Calculated properties

## wurtzite Si0.5Ge0.5 [P6_3mc], (11-20) face, H-passivated thin film, t = 7.8 Å
SevenNet-0 (machine-learned potential) results
E_surf with the bulk solid and H2 molecules as reference states: 0.140 J/m^2

## BC8 silicon, (110) face, H-passivated thin film, t = 4.7 Å
r2SCAN meta-GGA results
E_surf with the bulk solid and H2 molecules as reference states: 0.014 J/m^2

## diamond-cubic germanium, (110) face, H-passivated thin film, t = 4.0 Å
DFT (PBE) results
E_surf with the bulk solid and H2 molecules as reference states: 0.326 J/m^2

## 3C-silicon carbide [F-43m], (110) face, H-passivated thin film, t = 7.7 Å
DFT (PBE) results
E_surf with the bulk solid and H2 molecules as reference states: -0.093 J/m^2